First-principles data

Mo2 O12 Re1 W1 in I4mm, ε_[001] = +2.4%, uniaxial
functional: PBEsol
lattice constant a: 7.482 angstrom
lattice parameter c: 7.955 angstrom
density ρ: 5.623 g/cm^3
nearest-neighbor distance averaged over all atoms: 1.812 angstrom
shortest center-to-vertex distance in the O coordination polyhedron: 1.728 angstrom
first-shell O bond distance (max.): 1.908 angstrom

Mo2 Nb1 W1 in Fm-3m
functional: r2SCAN
polycrystalline shear modulus in the Voigt-Reuss-Hill approximation: 114.3 GPa
polycrystalline Young's modulus (Hill): 299.1 GPa
c11: 470.0 GPa
c12: 155.2 GPa
c44: 92.04 GPa
Poisson's ratio (Hill): 0.308